Simulation summary

α-zirconium (P6_3/mmc), point defect Hf_Zr, 4.17% Hf doping
functional: r2SCAN meta-GGA
D(E) averaged from about 0.4 eV below to about 0.4 eV above EF: 0.926 states/eV per atom

TaNbC (P3m1), (11-20)-oriented surface, t_film = 6.2 Å
functional: DFT (PBEsol)
average nearest-neighbor distance ⟨dNN⟩: 2.103 Å
slab thickness between the outermost nuclei: 4.538 Å
minimum interatomic distance: 2.071 Å

zinc-blende SiGe (F-43m), P substituting for Ge, 1 in 16
functional: r2SCAN meta-GGA
substitution energy E_sub: 0.53 eV

ordered AlAs0.5Sb0.5 (R3m), (11-20)-oriented surface, t_film = 4.2 Å
functional: DFT (PBE)
surface energy σ: 0.46 J/m^2

β-germanium nitride, (0001)-oriented surface, t_film = 7.8 Å
functional: DFT-LDA
remark: doubtful: it includes the strain energy of another functional's geometry
surface energy σ: 2.28 J/m^2

K2RbAu3Sb2 (R3m)
functional: DFT (PBE)
directional harmonic mean hole mass ⟨1/mh*⟩⁻¹: 0.444 m_0

Li4CdP2 (R-3m)
functional: HSE06@PBE
calculated band gap Eg: 1.25 eV

ordered Sn0.25Ge0.75Te (Cm), neutral point defect Ge_i, 24-atom supercell
functional: DFT (PBEsol)
calculated energy separation between the highest filled and lowest empty states: 0.000 eV